First-principles data

Q: What does r2SCAN give for Ba2SrUO6 in #14?
A: The K0 is 98 GPa.

Q: What does r2SCAN give for V2B3 in #63 (spin-orbit: if heavy)?
A: The electrical resistivity of a square nanowire 8 nm wide at 300 K (r2SCAN, with any SOC correction) is 20.4 μΩ-cm.

Task: estimate the a learned potential, harmonic, on a structure that the potential relaxed and DFT didn't result for Zr3Ru in #123.
Answer: lowest Γ-point optical phonon frequency from a machine-learned potential (negative if imaginary) 112 1/cm, maximum phonon frequency at Γ from a machine-learned interatomic potential (no NAC) 215 1/cm, lowest vibrational wavenumber among modes that double the unit cell (machine-learned force field, negative when imaginary) 60 1/cm, MLIP minimum phonon frequency ω_min (negative if imaginary, otherwise 0) 0 1/cm, maximum phonon frequency (machine-learning potential) 228 1/cm and ⟨ωph⟩ (ML potential) 150 1/cm

Q: What does r2SCAN+U give for SrCuO2(O2) in #2?
A: The shear modulus is 25 GPa and the tensile modulus is 67 GPa.

Q: What does r2SCAN+rVV10 give for InBi in #225?
A: The formation energy from the elements is 0.02 eV per atom.

Task: estimate the r2SCAN+rVV10 result for Hf2Bi in #12.
Answer: K0 107 GPa

Task: estimate the r2SCAN, static, by perturbation theory result for I-Cu2MoS4 in I-42m.
Answer: maximum co-polarised NLO coefficient d in the static limit 45.87 pm/V and powder-averaged static SHG coefficient 33.57 pm/V

Task: estimate the phonons at Γ and the response to a field (r2SCAN) result for Ba3GaN3 in #176.
Answer: εs (AMSET input) 19.0 and effective polar optical phonon energy 40 meV

Task: estimate the r2SCAN+rVV10 result for Ba3As2P in #189.
Answer: formation energy from the elements -1.29 eV per atom

Task: estimate the TASK result for AgZn2GaSe4 in #121.
Answer: calculated VBM–CBM gap 2.05 eV

Q: What does harmonic phonons in HSE06 (as a correction to r2SCAN's) give for Mg2TeO5 in #63 (element: O)?
A: The one-dimensional root-mean-square displacement of oxygen at 0 K (HSE06) is 0.0571 Å and the one-dimensional root-mean-square displacement of oxygen at 298 K (HSE06) is 0.088 Å.

Q: What does r2SCAN give for a (001) slab of Li2LaNb2O7 in #139?
A: The work function Φ is 1.81 eV.